We ran DD-RSH-CAM on interstitial Ar in α-AlF3 in R-3c (remark: this charge state isn't settled) and found that its minimum Ar–F interatomic distance in charge state +2 is 2.18 Å, its minimum Ar–F interatomic distance in charge state +1 is 2.00 Å and its minimum Ar–F interatomic distance in charge state 0 is 2.45 Å.
We ran DD-RSH-CAM on an Ar interstitial in tetragonal MgF2 (remark: the guest may have taken a host atom's site; this charge state isn't settled) and found that its minimum Ar–F interatomic distance in charge state +2 is 2.24 Å and its minimum Ar–Mg interatomic distance in charge state +1 is 2.35 Å.